Calculated properties

With DFT-r2SCAN, we obtain for Na2LiP [P63/mmc] a splitting of the top two valence bands of 0.00 eV.

With r²SCAN+rVV10, we obtain for tetragonal CsRb(SeH)₂ [I4/m, no. 87] a splitting of the top two valence bands of 0.08 eV.

With DFT-r2SCAN, we obtain for monoclinic RbBiGeO₄ [P2₁/m, no. 11] a splitting of the top two valence bands of 0.03 eV.

With DFT-r2SCAN, we obtain for hexagonal calcium metaborate (CaB₂O₄) [P6₃, no. 173] a splitting of the top two valence bands of 0.02 eV.

Calculations on cubic NbNiGa [F4̄3m, no. 216] with DFT-r2SCAN yield a splitting of the top two valence bands of 0.00 eV.

Calculations on monoclinic Mg₅Si₂O₈F₂ [P2₁/c, no. 14] with DFT-r2SCAN yield a splitting of the top two valence bands of 0.13 eV.

With r²SCAN+rVV10, we obtain for triclinic C₁₆H₁₂N₂O [P1, no. 1] a splitting of the top two valence bands of 0.01 eV.

With DFT-r2SCAN, we obtain for orthorhombic thallous perchlorate (TlClO₄) [Pnma, no. 62] a splitting of the top two valence bands of 0.02 eV.

Calculations on CsK(SH)2 [Pm] with r²SCAN+rVV10 yield a splitting of the top two valence bands of 0.02 eV.

With DFT-r2SCAN, we obtain for tetragonal NaTlZn₂F₆ [P4/mmm, no. 123] a splitting of the top two valence bands of 0.10 eV.

With r²SCAN+rVV10, we obtain for monoclinic RbSbOSe [Cc, no. 9] a splitting of the top two valence bands of 0.26 eV.

With DFT-r2SCAN, we obtain for monoclinic Na₃CuTi₂S₆ [C2/m, no. 12] a splitting of the top two valence bands of 0.18 eV.